First-principles data

1. amorphous InGaZnO4 cooled from the melt at 270 K/ps, In atom (with a share of the trapped electrons; neighbours O at 2.15, 2.16, 2.27, 2.34 and 2.37 Å; nearest metal Ga at 2.60 Å; 2.34 Å from the defect) at an O vacancy holding one H (charge -1; as H on metal; the missing O was bonded to 1 In, 1 Ga and 2 Zn; nearest metals Ga at 1.9 Å, Zn at 2.1 Å, In at 2.3 Å, Ga at 2.4 Å and Zn at 2.5 Å): DFT (r2SCAN) (remark: a learned potential made the glass; metals trap two of the electrons, and in HSE06 such forms are almost never as stable as charge +1) gain ΔN_s in sphere-integrated s-state occupation, referenced to the same atom in the defect-free system 0.11